Simulation summary

Formula  Case  Method  Remark  Result
transfer of one bromine atom from adsorbed Mo(NH3)Br2 to the Mo/N-terminated β-Mo2N(001) surface to leave adsorbed Mo(NH3)Br  -  rev-vdW-DF2  this method puts whole depositions too far uphill  energy change of the surface reaction, each species adsorbed on its own 0.09 eV
dimerized Si0.5Ge0.5(100)-(2×1) with all dimer atoms singly capped by hydrogen  etch step F2(g) → F (on the site's neighbour Ge) + F (on the site's neighbour Ge), with the surface's Ge-Ge parted (the first reaction of F2 near the Si-Ge back bond of (*Ge)(*GeH)(*Si)SiH), at a site with one Si that starts bonded to H at 1.49, Si at 2.36, Ge at 2.40 and Ge at 2.45 Å, 1.22 nm² cell  RPBE//r2SCAN+rVV10  not checked against measurements; one random arrangement of the alloy  reaction energy from separated reactants to product -3.82 eV
CH2CH* → CH2C* + H* on the Si/Ti-terminated C54-TiSi2(131) surface (lattice parameters a < b < c)  -  RPBE//rev-vdW-DF2  not checked against measurements  energy change of the surface reaction, each species adsorbed on its own 0.25 eV
TiN(111) surface with 1 ML of NH at the lattice positions of the next N layer  reaction N-H* + Ru(EtCp)2 → N-Ru(EtCp)* + EtCpH (Ru(EtCp)2 = bis(ethylcyclopentadienyl)ruthenium), in-plane cell area 0.93 nm²  RPBE//r2SCAN+rVV10  not checked against measurements; the gaseous product is hardly bound there  E(adsorbed products) − E(separated reactants) 2.80 eV